Computed values

Task: estimate the r²SCAN result for Cd2P2O7 (space group C2/m, no. 12) (P = 3 GPa).
Answer: cell parameter a 6.785 Å, b-axis length 8.837 Å, cell length c 4.568 Å, theoretical density 4.926 g cm⁻³, average nearest-neighbor distance ⟨d_NN⟩ 1.650 Å and average of the 6 shortest interatomic distances from the Cd site 2.283 Å
In the lab, Cd2P2O7 (P-1) at ambient pressure shows a density of 4.9 g/cm³.